Formula, Method, Remark, Energy barrier for the surface reaction from the adsorbed initial state [eV]
dissociation step SiICH3(a) → CH3(a) + SiI(a) on the Si-terminated (10-11) slab of hexagonal MoSi2, optB88-vdW//rev-vdW-DF2, the same calculation in rev-vdW-DF2 missed its lab check, 1.31